Calculated properties

r2SCAN+rVV10 gives polar o-phase (Pca21) Hf0.5Zr0.5O2(001) with RuAl(110) top and bottom contacts shorted together (8 cation planes thick, ordered alloy, CsCl-type RuAl strained to fit the film, abrupt single-domain model, polarization counted from cubic fluorite, with 1/2 O added for each outermost cation at its top interface, polarized away from the top interface, at the interface that the polarization points away from) (remark: not checked against measurements) a number of contacts from film Zr to electrode Ru, normalized by interface area of 5.0 per nm², a min. contact length (film Zr to electrode Ru) of 2.80 Å, an average contact length d_avg from zirconium in the film to ruthenium in the electrode of 3.31 Å, a number of contacts from film Hf to electrode Ru, normalized by interface area of 5.0 per nm², a min. contact length (film Hf to electrode Ru) of 2.81 Å and an average contact length d_avg from hafnium in the film to ruthenium in the electrode of 3.36 Å.
r2SCAN+rVV10 predicts that a shorted capacitor of monoclinic (P21/c) ZrO2 (001) between RuAl(110) electrodes (8 cation planes thick, clamped to the polar phase's lattice, twofold axis a along the polar phase's long axis, CsCl-type RuAl strained to fit the film, abrupt single-domain model, at the narrower of its two interfaces) (remark: not checked against measurements) has a number of contacts from film Zr to electrode Ru, normalized by interface area of 13.8 per nm², a min. contact length (film Zr to electrode Ru) of 2.66 Å, an average contact length d_avg from zirconium in the film to ruthenium in the electrode of 3.18 Å, a number of contacts from film Zr to electrode Al, normalized by interface area of 13.8 per nm², a min. contact length (film Zr to electrode Al) of 2.88 Å and an average contact length d_avg from zirconium in the film to aluminum in the electrode of 3.24 Å.